Simulation summary

| crystal | space group | system | theory | a-axis lattice constant [Å] | c [Å] |
|---|---|---|---|---|---|
| ordered AlP<sub>0.5</sub>As<sub>0.5</sub> | R3m, rhombohedral | +1.2% biaxial strain in the (0001) plane ({111} of the parent cubic lattice) | GGA-PBE | 4.019 | 19.35 |